## gas-phase protolysis MoO2(acac)2 + (CH3)3CNH2 → MoO2((CH3)3CNH)(acac) + Hacac, Hacac: acetylacetone (enol), acac: acetylacetonate
transition-state theory with Eckart tunneling on ωB97M-V//ωB97X-D3(BJ) results
remark: this method missed its lab check on rates
log10 of the reaction probability per collision (100 °C, high-pressure limit): -9.1
log10 of the reaction probability per collision (200 °C, high-pressure limit): -8.7
log10 of the reaction probability per collision (300 °C, high-pressure limit): -8.4
log10 of the reaction probability per collision (400 °C, high-pressure limit): -8.2

## gas-phase reaction Nb(OH)Cl₄ + H₂O → Nb(OH)₂Cl₃ + HCl
transition-state theory with Eckart tunneling on ωB97M-V//ωB97X-D3(BJ) results
remark: this method missed its lab check on rates
log10 of the reaction probability per collision (100 °C, high-pressure limit): -5.4
log10 of the reaction probability per collision (200 °C, high-pressure limit): -5.2
log10 of the reaction probability per collision (300 °C, high-pressure limit): -5.1
log10 of the reaction probability per collision (400 °C, high-pressure limit): -5.0

## gas-phase protolysis Ir(EtCp)(CO)2 + HI → IrI(CO)2 + EtCpH, EtCpH: 1-ethylcyclopentadiene
transition-state theory with Eckart tunneling on ωB97M-V//ωB97X-D3(BJ) results
remark: this method missed its lab check on rates
log10 of the reaction probability per collision (100 °C, high-pressure limit): -18.4
log10 of the reaction probability per collision (200 °C, high-pressure limit): -15.5
log10 of the reaction probability per collision (300 °C, high-pressure limit): -13.6
log10 of the reaction probability per collision (400 °C, high-pressure limit): -12.2

## ligand-exchange pathway from MoOF₄ + Al(C₂H₅)₃ to MoO(C₂H₅)F₃ + Al(C₂H₅)₂F in the gas phase
transition-state theory with Eckart tunneling on ωB97M-V//ωB97X-D3(BJ) results
remark: not checked against measurements; overstated, as the saddle lies below the reactants
log10 of the reaction probability per collision (100 °C, high-pressure limit): 0.0
log10 of the reaction probability per collision (200 °C, high-pressure limit): -0.1
log10 of the reaction probability per collision (300 °C, high-pressure limit): -0.7
log10 of the reaction probability per collision (400 °C, high-pressure limit): -1.3

## gas-phase protolysis Nb((CH3)3CN)(N(CH3)2)3 + (CH3)3CNH2 → Nb((CH3)3CNH)((CH3)3CN)(N(CH3)2)2 + HN(CH3)2
transition-state theory with Eckart tunneling on ωB97M-V//ωB97X-D3(BJ) results
remark: this method missed its lab check on rates
log10 of the reaction probability per collision (100 °C, high-pressure limit): -9.1
log10 of the reaction probability per collision (200 °C, high-pressure limit): -8.7
log10 of the reaction probability per collision (300 °C, high-pressure limit): -8.4
log10 of the reaction probability per collision (400 °C, high-pressure limit): -8.2

## gas-phase reaction WH₂(O)F₂ + H₂ → WH₃(O)F + HF
transition-state theory with Eckart tunneling on ωB97M-V//ωB97X-D3(BJ) (ωB97X-V for some structures) results
remark: this method missed its lab check on rates
log10 of the reaction probability per collision (100 °C, high-pressure limit): -19.2
log10 of the reaction probability per collision (200 °C, high-pressure limit): -15.9
log10 of the reaction probability per collision (300 °C, high-pressure limit): -13.7
log10 of the reaction probability per collision (400 °C, high-pressure limit): -12.2

## the gas-phase protolysis SiCl(CH3)3 + CH3C(O)OH → Si(CH3)3(OC(CH3)(O)) + HCl
transition-state theory with Eckart tunneling on ωB97M-V//ωB97X-D3(BJ) results
remark: this method missed its lab check on rates
log10 of the reaction probability per collision (100 °C, high-pressure limit): -18.4
log10 of the reaction probability per collision (200 °C, high-pressure limit): -15.8
log10 of the reaction probability per collision (300 °C, high-pressure limit): -14.1
log10 of the reaction probability per collision (400 °C, high-pressure limit): -12.9

## ligand-exchange pathway from NbI₅ + Al(C₂H₅)₃ to Nb(C₂H₅)I₄ + Al(C₂H₅)₂I in the gas phase
transition-state theory with Eckart tunneling on ωB97M-V//ωB97X-D3(BJ) results
remark: not checked against measurements; one step's saddle wasn't found in DFT; overstated, as the saddle lies below the reactants
log10 of the reaction probability per collision (100 °C, high-pressure limit): -3.4
log10 of the reaction probability per collision (200 °C, high-pressure limit): -4.2
log10 of the reaction probability per collision (300 °C, high-pressure limit): -4.7
log10 of the reaction probability per collision (400 °C, high-pressure limit): -5.0